Calculations on Al-doped CaTiO3 perovskite with 1 Al on Ti sites and 1 interstitial hydrogen per 8 f.u. (stress-free P1 cell, most stable ordering found, pseudocubic frame with a ≤ b ≤ c, single-domain state at 0 K, strain held fixed) with r²SCAN+rVV10 with PBEsol's Born charges and ε∞ (remark: this method missed its lab check; the cell is polar, so this may be a frozen ferroelectric's response; r2SCAN+rVV10 overestimates undoped CaTiO3's permittivity) yield a minimum eigenvalue of the total (electronic + ionic) dielectric tensor of 92.5, an intermediate principal static dielectric constant of 154 and a largest eigenvalue of the static dielectric tensor of 165.

With PBEsol on r²SCAN+rVV10 geometries, we obtain for a shorted FeCAP made of (001)-oriented Pca21 Hf0.5Zr0.5O2 and (111)-oriented, titanium-terminated TiN electrodes (8-cation-layer single-domain film, chemically ordered alloy, rock-salt TiN electrodes strained to match it, abrupt interfaces, polarization relative to cubic fluorite, N-enriched top interface (1/2 atom added per outermost cation), polarized toward the bottom electrode) (remark: not checked against measurements; the film became distorted at an interface; the reference film became distorted at an interface) a top-interface CBO shift from the stoichiometric-interface value of 0.27 eV.

Calculations on the reaction Mo((CH3)3CN)(N(CH3)2)* → Mo(N(CH3)2)* + (CH3)3CN* on Si-terminated Mo3Si(110) with harmonic transition-state theory on optB88-vdW//rev-vdW-DF2 (remark: the same calculation in rev-vdW-DF2 missed its lab check on barriers; the barrier may be too low, as DFT didn't follow the whole path) yield a lg(k_fwd/s⁻¹) at 200 °C of 2.7, a lg(k_fwd/s⁻¹) at 300 °C of 4.6, a lg(k_fwd/s⁻¹) at 400 °C of 5.9 and a base-10 logarithm of the per-site reverse rate constant in s⁻¹ at 300 °C and unit coverages of 7.5.

Calculations on the aqueous conversion of [VCl(H2O)5]²⁺ (octahedral, triplet) to [VCl(H2O)6]²⁺ (capped trigonal prismatic, triplet) (reaction balanced with liquid water) with r²SCAN-D4/SMD//B3LYP-D4 with no outer waters (remark: not checked against measurements) yield a ΔG°(25 °C) of 34.7 kJ/mol.

With rev-vdW-DF2, we obtain for the band of the O-H stretch of hydrogen-bonded OH bonded to two Hf (2 modes per cell) at the reacting site before the step O-H* + SiMe3(NMe2) → O-SiMe3* + HNMe2 on hydroxylated monoclinic HfO2(001), with 7.6 bridging OH per nm² (1.1 nm² cell) (remark: such values missed their lab check in r2SCAN+rVV10) an intensity-weighted mean harmonic frequency of 3248 cm⁻¹.

Calculations on a chlorine atom occupying an oxygen lattice site in rhombohedral barium titanium oxide (chemical potentials referenced to the elemental phases) with HSE06 (remark: not checked against measurements) yield an E_form (E_F at midgap) of 2.02 eV, a preferred defect charge q with the electron chemical potential at mid-gap of 1 e and a formation energy at the VBM for charge state +1 of -0.13 eV.

Calculations on D022 niobium trialuminide ((110) surface orientation, [1-11] transport direction, no grain boundaries, purely diffuse surface scattering, D0_22-ordered tetragonal phase) with r²SCAN + a Boltzmann size-effect model (remark: not checked against measurements; its bulk resistivity comes from a calculation that missed its lab check) yield a resistivity of a 5 nm wide square wire at 295 K of 170 μΩ·cm, a resistivity of a 10 nm wide square wire at 295 K of 101 μΩ·cm and a resistivity of a 20 nm wide square wire at 295 K of 64.0 μΩ·cm.

With PBE0-D3(BJ)//ωB97X-D3(BJ), we obtain for the vapor-phase elimination of atomic Br from TaOBr to give TaO (remark: not checked against measurements; a ground state's spin is unsure) a bond dissociation energy at 0 K of 3.91 eV.